Computed values

Calculations on Cr1 Mo2 N4 Ru1 in P3m1 (P3m1 ordered phase, 4% dissimilar pairs) with WC yield a density of states within about 0.4 eV of the Fermi energy of 0.607 states/eV per atom.

With PBEsol, we obtain for Ag8 V1 in I4/mmm (ferromagnetic) a density of states within about 0.4 eV of the Fermi energy of 0.620 states/eV per atom, a spin polarization around the Fermi energy of 45.16 % and a largest local magnetic moment (spin contribution) of 2.517 Bohr magnetons.

With r²SCAN+rVV10, we obtain for FeSnPb in Ima2 (spins ferromagnetic) a density of states within about 0.4 eV of the Fermi energy of 0.574 states/eV per atom, a spin polarization around the Fermi energy of -35.50 % and a largest local magnetic moment (spin contribution) of 2.943 Bohr magnetons.

Calculations on In3 Pu1 in P4/mmm with HSE06 (remark: not the ground state) yield a density of states within about 0.4 eV of the Fermi energy of 0.410 states/eV per atom and a largest local magnetic moment (spin contribution) of 4.971 Bohr magnetons.